DFT results

Q: What does HSE06@PBE give for cubic caesium silver bismuth chloride (pressurized to 4 GPa)?
A: The calculated smallest direct gap is 3.908 eV.